DFT results

[GGA-PBEsol] Al₆PAs₂Sb₃ [P3m1], (0001) biaxial strain, ε = -0.75%: calculated min. direct gap = 0.303 eV
[B3LYP] Ga₂AlB₂N₅ [Cm]: calculated min. direct gap = 4.482 eV
[AM05] Li9NS3 [Pm-3m]: calculated min. direct gap = 2.411 eV
[AK13] K2CaH3F [Immm], +1% biaxial strain in the (001) plane, other dimensions held: calculated min. direct gap = 6.180 eV
[mBEEF] ordered Cs₀.₅Na₀.₅H [R3m]: calculated min. direct gap = 3.349 eV
[LC-ωPBE] ordered Sr₀.₅Ca₀.₅S₀.₅Se₀.₅ [R3m]: calculated min. direct gap = 8.809 eV
[GW (G0W0@PBEsol)] AsOF [Pna2₁]: calculated min. direct gap = 6.706 eV
[r²SCAN] GeSSe [I2₁2₁2₁]: calculated min. direct gap = 2.308 eV
[GGA-PBEsol] ordered SnHg₀.₅Zn₁.₅Te₃ [P3m1]: calculated min. direct gap = 0.453 eV
[BEEF-vdW] PbCdSSe [P6₃mc]: calculated min. direct gap = 1.494 eV
[rSCAN] rhombohedral molybdenum disulfide, uniaxial strain ε = -2% along [1-100]: calculated min. direct gap = 1.986 eV
[MVS] ordered Ba₀.₂₅Ca₀.₇₅S [P4/mmm]: calculated min. direct gap = 2.829 eV
[HSE12] NiAs-type magnesium selenide [P6₃/mmc], (0001) biaxial strain, ε = +1%: calculated min. direct gap = 3.606 eV [lab value: unstrained MgSe (zincblende, F-43m): band gap = 4.0 eV]
[HISS] In₂AlNAs₂ [I-4m2]: calculated min. direct gap = 0.500 eV, harmonic mean of the directional hole effective masses = 0.167 m_e
[GW (G0W0@PBEsol)] thallium hexafluoroarsenate [R-3m], with the lattice vectors of TlSbF₆: calculated min. direct gap = 9.221 eV
[HSE] Pb6SSe5 [C2/m], -1% biaxial strain in the (100) plane: calculated min. direct gap = 0.760 eV, elastic strain energy = 1.425 meV atom⁻¹, mean in-plane stress σ_∥ (positive = tensile) = -0.794 GPa